Computed values

crystal	space group	functional	result
ScSn2TaO6	Fm-3m	HSE06	theoretical bandgap energy 2.8 eV
ZrGeSi$_2$O$_8$	Pm	mTASK	directionally averaged hole effective mass (harmonic mean) 1.653 m_0